fluorinated In2O3(111) surface of the bixbyite phase at a F coverage of 3.4 nm⁻², ligand transfer F* + TiCl4 → Cl* + TiFCl3, which hands Cl to a top In atom (originally bonded to 3 O and 3 F), 1.78 nm² cell
functional: r²SCAN+rVV10
length of the new Cl-In bond in the product: 2.62 Å